DFT results

At the LAK on r2SCAN geometries level, a Zn atom (bonded to 4 O; to 5 O without the defect; 3.15 Å from the defect) at interstitial H (charge -1; as a hydroxyl; nearest metals Zn at 2.4 Å, Ga at 2.4 Å, Ga at 2.6 Å, Ga at 2.8 Å and Zn at 3.1 Å) in a-InGaZnO (In:Ga:Zn = 1:3:6) (remark: such values missed their lab check; a learned potential made the glass; metals trap two of the electrons, and in HSE06 such forms are almost never as stable as charge +1) shows a ⁶⁷Zn quadrupole coupling constant (C_Q) of -18.9 MHz.
At the DFT (r2SCAN) level, a Zn atom (bonded to 5 O; to 4 O without the defect; 3.59 Å from the defect) at interstitial H (charge -1; as H on metal; nearest metals Ga at 1.6 Å, Zn at 1.7 Å, Zn at 2.8 Å, Ga at 3.1 Å and Zn at 3.4 Å) in a-Ga-Zn-O (cation ratio Ga:Zn = 1:2) (remark: such values missed their lab check; a learned potential made the glass; usually not the lowest form at this charge; includes a lasting rearrangement of the glass; the sign means little, as η is near 1) shows a ⁶⁷Zn quadrupole coupling constant (C_Q) of -21.2 MHz and a quadrupolar asymmetry of 0.92.